Simulation summary

formula, case, theory, remark, result
H* on clean Ti(0001), coverage 0.84 per nm², r2SCAN+rVV10, the slab's magnetism is unchecked; the slab's magnetism is probably much exaggerated, minimum H-Ti distance between adsorbate H and surface Ti 1.97 Å
"NH₂/NH-terminated amorphous Si₃N₄ (4.3 NH₂/nm², 4.3 NH/nm²)", "bis(ethylcyclopentadienyl)ruthenium adsorbed on a full inhibitor layer of methanesulfonic acid (bound by MeSO3H + NH2* → CH3SO3* + NH3; 3.4 per nm²), 1.16 nm² cell, gas at 10 Pa", transition-state theory on HSE06-D3(BJ)//r2SCAN+rVV10, not checked against measurements; one patch of a glass that a learned potential made; the slab has a lower form; with estimated vibrations, "common logarithm of the fraction of sites occupied by the intact molecule at equilibrium at 250 °C, disregarding reactions -7.1"
"amorphous mixed oxide of indium, gallium and zinc in the atomic proportions 1:3:6", "O atom (bonded to 1 In and 2 Ga at 1.83 to 2.13 Å), defect-free, quenched sample 2", HSE06 on r2SCAN geometries, such values missed their lab check; a learned potential made the glass, nuclear quadrupole coupling constant C_Q of ¹⁷O 4.84 MHz
low-density a-InGaZnO₄ model with ρ = 5.24 g·cm⁻³, "Zn atom (neighbours O at 1.96, 1.98 and 1.98 Å; nearest metal Zn at 2.94 Å; 1.77 Å from the defect) at an O vacancy (charge +1; the missing O was bonded to 2 Ga and 1 Zn; nearest metals Zn at 1.8 Å, Ga at 1.8 Å, Ga at 2.8 Å, Ga at 3.7 Å and In at 3.9 Å)", LAK on r2SCAN geometries, a learned potential made the glass; this form is never the stable one in HSE06, site-projected s spin magnetisation (PAW sphere) 0.018 electrons; l = 1 projected spin population in the atom's PAW augmentation sphere 0.021 electrons; atomic d spin population ρd within the PAW radius 0.014 electrons